Computed values

Th₄AuAs₃ [No. 63] by HSE06 → calculated band gap 0.0 eV
Ba₂Sc₂Te₅ [No. 12] by r²SCAN → net moment 0.0 μB/atom
RbFeSiO4 [P21/c] by r2SCAN+U → volume 16 Å³/atom
ZrMnSi [No. 62], double counting: fixed, bands: r2scan, kelvin: 600 by r2SCAN+DMFT at 600 K with a fixed double counting → magnetic ions' share of the states at the poorer edge of the gap by DMFT, taken as 0 if there is no gap or a wide band sets it 0.00 %
Ba₄TiIr₂O₁₂ (101̄0) surface [No. 186] by r²SCAN → surface energy 0.7 J/m2
Mo₂O₅ [No. 15] by r²SCAN → energy of formation -2.1 eV/atom
Ti16Os3Cu3Te2 [C2/m] by HSE06+D3 → energy of formation -0.3 eV/atom
Zn₅Te₃Se₂ [No. 1] by r2SCAN+rVV10 → volume 26 Å³/atom
La₂AgIn [No. 225] by PBEsol, harmonic → lowest optical phonon at Γ (negative if imaginary) by PBEsol 51 cm⁻¹, highest phonon at Γ without the LO shift by PBEsol 115 cm⁻¹, lowest phonon among the waves that double the cell (negative if imaginary) by PBEsol -36 cm⁻¹, most imaginary phonon (negative, or 0 if there is none) by PBEsol -36 cm⁻¹, top of the phonon spectrum by PBEsol 123 cm⁻¹
V₂Si [No. 139] by r²SCAN → calculated band gap 0.0 eV
La₂Cr₂B₃ [No. 8] by r²SCAN → energy of formation -0.3 eV/atom
NiMnS2 [P63/mmc] by r2SCAN+rVV10 → calculated band gap 0.9 eV
AuRhGe₂S₆ [No. 7] by r2SCAN+rVV10 → calculated band gap 1.2 eV
CaScCF [No. 123] by r²SCAN → energy of formation -1.7 eV/atom
Sb₂TeSe₂ (0001) surface [No. 166] by r2SCAN+rVV10 → ionization energy 5.4 eV
MgAl₂SbAsSe₄ [No. 156] by vdW-DF3-opt2 → net moment 0.0 μB/atom
Ti₂SnO₆ [No. 60] by r2SCAN+rVV10 → density 5.36 g/cm³, energy above competing phases 18 meV/atom, cohesive energy 6.26 eV/atom
HgCdZn2Te4 [I-42m] by r2SCAN+rVV10 → shear modulus 18 GPa, Young's modulus 48 GPa
HgNiSe2 [R-3m] by r2SCAN+rVV10 → energy of formation -0.3 eV/atom
Ti3RePt [I4mm] by PBEsol → net moment 0.0 μB/atom
FeInAsO [No. 129] by r²SCAN → net moment 0.0 μB/atom
Ti2FeCoSi [Cm] by r²SCAN → volume 13 Å³/atom
Nb₂Se₅ [No. 6] by r2SCAN+rVV10 → density 6.15 g/cm³, energy above competing phases 13 meV/atom, cohesive energy 4.74 eV/atom, states at Fermi level 0.23 per eV per atom
(AsF₃)(BF₃) [No. 2] by r2SCAN+rVV10 → energy of formation -2.6 eV/atom